According to mBEEF, Cs2SrCdBr6 [Fm-3m] has a formation energy of -1.93 eV/atom.
At the MACE-MPA-0 (machine-learned potential) level, RuNi2Zn3 [P4/mmm] shows a formation energy of -0.13 eV/atom.
According to DFT-r2SCAN, B2NP [R3m] has a formation energy of -0.37 eV/atom.
According to DFT-PBEsol, TiIrNiZn [I-4m2] has a formation energy of -0.57 eV/atom.